Pca2_1 ZrO2 (101) slab in vacuum (8 cation layers), P along c, adsorption of 1 OH⁻ on the P+ surface and 1 H⁺ on the P− surface per 37 Å² by r2SCAN+rVV10 (remark: not checked against measurements; sensitive to the arrangement of H; the k-mesh can miss a band edge) → ionisation energy of the positively polarised face 6.18 eV, ionisation energy at the polarisation's negative face 6.13 eV, EA (positive polar face) 2.08 eV, electron affinity (negative polarization face) 2.02 eV, calculated electronic band gap (counting any surface states) 4.11 eV
a free-standing (011) film of 5 cation layers cut from antipolar orthorhombic (Pbca) HfO2, indexed on a 10.0 × 5.2 × 5.0 Å cell, bare by r2SCAN+rVV10 (remark: the same calculation in HSE06 missed its lab check; it may have no barrier to the lower form; only metastable; the k-mesh can miss a band edge) → mean bulk-based ionization potential (IP) of the top and bottom surfaces 6.99 eV
vacuum-separated Hf0.5Zr0.5O2 (001) slab containing 6 cation layers and constructed from the monoclinic structure (space group P21/c), Hf and Zr on alternating planes, each surface covered with 3 H2O per 27 Å² cell by HSE06 on r2SCAN+rVV10 geometries (remark: not checked against measurements; some molecules are loosely bound and turn easily; sensitive to the arrangement of H; the k-mesh can miss a band edge) → ionisation energy on the higher-vacuum-level side 6.67 eV, ionization energy of the surface with the lower vacuum level 6.43 eV, electron affinity (EA) at the higher-vacuum-level face 1.19 eV, χ (surface with lower E_vac) 0.95 eV, calculated electronic band gap (counting any surface states) 5.48 eV